Within GGA-PBE, Ag3Na3K2Se4 in No. 8 ((001)-plane biaxial strain: -2%) is found to have a CBM effective mass of 0.26 m0. Within PBE+D3(BJ), beta-indium monoselenide is found to have a CBM effective mass of 0.07 m0. In experiments on InSe (phase not stated), the electron mass is 0.143 m_e. Within GGA-PBEsol, SnSi5Ge6 in Cm (+1% uniaxial strain along [010]) (remark: doubtful: the gap is so narrow that the bands may be inverted) is found to have a CBM effective mass of 0.28 m0. Within GGA-PBE, ordered Hf0.5Ti0.5O2 in No. 115 (cell parameters taken from HfZrO4) (remark: doubtful) is found to have a CBM effective mass of 1.14 m0. Within GGA-PBEsol, Be2CsBO3F2 in No. 155 is found to have a CBM effective mass of 0.50 m0. InScY2N4 in No. 47 was studied in TPSS, where its CBM effective mass equals 0.20 m0. Within GGA-PBE, ZrSi2O6 in C222 (on the lattice of GeSi2O6) is found to have a CBM effective mass of 0.78 m0. Within r²SCAN, ordered In0.75Ga0.25P in No. 8 ((001)-plane biaxial strain: -1.5%) is found to have a CBM effective mass of 0.10 m0.